Calculated properties

Calculations on a (110)-oriented surface of In2SbTe [P4/mmm, no. 123] (12.2-Å-thick slab) with DFT-PBEsol yield a surface energy of 0.31 J/m².
With rigid-ion Morse (force field), we obtain for the (11-20) surface of CaZrO3 [R3c] (11.3 Å film) a surface energy of 1.92 J/m².
With DFT-HSE06, we obtain for a (001)-oriented surface of Ta-Sn compound TaSn [P213, no. 198] (8.1-Å-thick slab) (remark: doubtful: it includes the strain energy of another functional's geometry) a surface energy of 1.51 J/m².
With DFT-r2SCAN, we obtain for a (100)-oriented surface of Ca-Ag-Ga compound CaAg2Ga2 [P4/nmm, no. 129] (8.6-Å-thick slab) (remark: doubtful: it includes the strain energy of another functional's geometry) a surface energy of 0.92 J/m².
Calculations on a (100)-oriented surface of Ti-Pt-Au compound TiPtAu [P4/nmm, no. 129] (10.1-Å-thick slab) with PET-OMat-S (machine-learned potential) yield a surface energy of 1.98 J/m².
With r²SCAN-L, we obtain for a (11-20)-oriented surface of Ni-Cu-Al compound Ni2CuAl4 [R-3m, no. 166] (10.1-Å-thick slab) (remark: doubtful: it includes the strain energy of another functional's geometry) a surface energy of 1.44 J/m².
Calculations on a (010)-oriented surface of Mo-Ru-Ni compound MoRuNi [P21/m, no. 11] (6.3-Å-thick slab) with DFT-r2SCAN yield a surface energy of 2.67 J/m².
With DFT-r2SCAN, we obtain for the (100) surface of FeNi4Al [C2/m] (11.4 Å film) (remark: doubtful: it includes the strain energy of another functional's geometry) a surface energy of 2.41 J/m².
Calculations on the (100) surface of RuIr4 [I4/m] (9.0 Å film) with DFT (LDA) (remark: doubtful: it includes the strain energy of another functional's geometry) yield a surface energy of 3.89 J/m².
Calculations on a (10-10)-oriented surface of lithium gallium lead oxide LiGaPb2O6 [P-31m, no. 162] (9.3-Å-thick slab) with DFT-PBEsol yield a surface energy of 1.16 J/m².
With DFT-HSE06, we obtain for a (110)-oriented surface of W-Mo-Co compound WMo2Co2 [I4mm, no. 107] (8.8-Å-thick slab) (remark: doubtful: it includes the strain energy of another functional's geometry) a surface energy of 3.12 J/m².
With DFT (LDA), we obtain for a (11-20)-oriented surface of indium tin iodide InSnI3 [R-3, no. 148] (8.0-Å-thick slab) (remark: doubtful: it includes the strain energy of another functional's geometry) a surface energy of 0.15 J/m².